First-principles data

| compound | space group | system | method | remark | ⁹¹Zr Fermi contact term A_iso [MHz] |
|---|---|---|---|---|---|
| monoclinic ZrO2 | P21/c | Al on Zr's site next to Hf on Zr's site, charge 0, spin 1/2, about C1 symmetry, nucleus: Zr with 7 O at 2.03 to 2.33 Å, 2.33 Å from the atom with the most spin | HSE | a lower, rearranged state exists; the isotropic part is numerically unsure by about 3 MHz; the isotropic part lacks core polarization | 9.07 |
| ordered Hf0.5Zr0.5O2 | Pc, no. 7 | substitutional Sc impurity at the Hf site, polar orthorhombic phase, Hf and Zr in alternate (001) planes, charge 0, spin 1/2, about C1 symmetry, nucleus: Zr with 7 O at 2.02 to 2.27 Å, 2.27 Å from the atom with the most spin | DD-PBE0 on HSE06 geometries | a lower, rearranged state exists; the isotropic part is numerically unsure by about 3 MHz; the isotropic part lacks core polarization | 7.71 |